DFT results

| compound | space group | case | theory | density of states within about 0.2 eV of the Fermi level [states/eV per atom] |
|---|---|---|---|---|
| GaIrY(001) | Pnma, no. 62 | 11.5 Å thick film | HSE03 | 0.565 |